First-principles data

RbAuTlSb (Amm2, #38)
functional: r2SCAN+rVV10
DOS at the Fermi level (SOC included): 0.14 per eV per atom

Ti₅AgSb₃ (P6₃/mcm, #193)
functional: r2SCAN
DOS at the Fermi level (SOC included): 0.59 per eV per atom